DFT results

Task: estimate the detailed balance with unit sticking on r2SCAN+rVV10//rev-vdW-DF2 result for AlH3(N(CH3)3) on the Al-terminated NiAl(100) surface (remark: the same calculation in rev-vdW-DF2 missed its lab check on binding energies).
Answer: log10 of the desorption rate constant in s⁻¹ (200 °C) -15.0, log10 of the desorption rate constant in s⁻¹ (300 °C) -9.3 and log10 of the desorption rate constant in s⁻¹ (400 °C) -5.3